Simulation summary

According to PBE+D3(BJ), rhombohedral MnBi₂Te₄ (space group R3̄m) (under uniaxial strain of -4.5% in the [112̄0] direction) has a magnetic moment per atom of 0.71 μB per atom.